Simulation summary

r2SCAN predicts that the Zr4NbC5 (110) surface (I4/mmm) has an adsorption energy of F by r2SCAN of -1.206 eV. HSE06 gives TlSO3F (Pnma) a net magnetic moment of 0.00 μB/atom. r²SCAN+rVV10 gives InSbSe (Pm) a formation energy of -0.42 eV/atom. r2SCAN gives the Zr2Be3Si (110) surface (Fmmm) a surface energy of 2.29 J/m2. r2SCAN gives the CuAu-type NiPt (001) surface a work function of 4.24 eV. r2SCAN gives CaNi4Sb2 (I4/mcm) a volume of 16.2 Å³/atom. r2SCAN gives Cd2Zn2TeSe3 (C2) a bulk modulus of 54 GPa. r2SCAN gives the Ca2ZnAs2 (010) surface (Ibam) a surface energy of 0.57 J/m2. r²SCAN+rVV10 gives the (103) surface of LaPd2Sb2 (P4/nmm) a surface energy of 1.05 J/m2. r2SCAN predicts that PrLu31O32(O2)16 (Cm) has a density of 9.35 g/cm³ and an energy above competing phases of 28 meV/atom. an optimally tuned hybrid with spin-orbit coupling gives CuMgInTe3 (C2221) a computed band gap of 1.65 eV. an optimally tuned hybrid (PBE-based, with a spin-orbit correction) predicts that orthorhombic AgInS2 has a computed excess of the least direct gap over the band gap, by the optimally tuned hybrid of 0.00 eV.